Task: estimate the DFT (r2SCAN) result for a-In-Zn-O (In:Zn = 1:3) containing an H_i defect (charge +1, hydroxyl O bonded to Zn at 2.01 Å and In at 2.10 and 2.54 Å, next O at 1.66 Å from H) (remark: a learned potential made the glass; this method's wavenumbers just missed their lab check).
Answer: harmonic O-H stretching frequency 3098 cm^-1, d(O–H) 0.997 angstrom and Bader charge of H 0.62 e